Calculated properties

TiSn₂SiO₈ (#156) / PBEsol (remark: doubtful: the cell and its end members may not have kept one structure) / ΔE_mix vs. P3m1 TiSi₃O₈ and P3m1 TiSn₃O₈ 8.132 meV/atom